Simulation summary

| Formula | System | Method | Remark | Result |
|---|---|---|---|---|
| a-InGaZnO (In:Ga:Zn = 1:2:1) | Ga atom (bonded to 4 O at 1.82 to 1.92 Å) (the higher in coupling of 2 such), non-defective cell, melt-quench realization 6 | HSE06 on r2SCAN geometries | such values missed their lab check; a learned potential made the glass | ⁷¹Ga quadrupolar coupling constant C_Q 25.4 MHz |
| a-GaZnO (Ga:Zn = 5:1) | Ga atom (with a share of the trapped electrons; neighbours O at 1.89, 1.94 and 1.95 Å; nearest metal Ga at 2.49 Å; 2.39 Å from the defect) at interstitial H (charge -1; as a hydroxyl; nearest metals Ga at 2.4 Å, Ga at 2.5 Å, Ga at 2.6 Å, Ga at 2.6 Å and Ga at 2.9 Å) | LAK on r2SCAN geometries | such values missed their lab check; a learned potential made the glass; metals trap two of the electrons; includes a lasting rearrangement of the glass | ⁷¹Ga quadrupolar coupling constant C_Q -29.7 MHz; EFG asymmetry parameter η 0.26 |
| a-GaZnO (Ga:Zn = 1:1) | Ga atom (bonded to 4 O; 3.06 Å from the defect) at interstitial H (charge -1; as H on metal; nearest metals Ga at 1.5 Å, Zn at 2.8 Å, Zn at 2.9 Å, Ga at 3.1 Å and Ga at 3.2 Å) | r2SCAN meta-GGA | such values missed their lab check; a learned potential made the glass; usually not the lowest form at this charge | ⁷¹Ga quadrupolar coupling constant C_Q -21.0 MHz; EFG asymmetry parameter η 0.48 |
| amorphous In-Ga oxide (In:Ga = 1:5) | Ga atom (bonded to 4 O and 1 H; to 4 O without the defect; 2.11 Å from the defect) at interstitial H (charge -1; as H on metal; nearest metals Ga at 1.6 Å, Ga at 2.1 Å, In at 2.9 Å, Ga at 3.0 Å and Ga at 3.0 Å) | LAK on r2SCAN geometries | such values missed their lab check; a learned potential made the glass; usually not the lowest form at this charge | ⁷¹Ga quadrupolar coupling constant C_Q -12.7 MHz |